Computed values

r²SCAN run on Zr2CN (R-3m) finished: formation energy = -1.53 eV per atom
r²SCAN run on Ta2N3 (Cm), no spin finished: formation energy = -1.21 eV per atom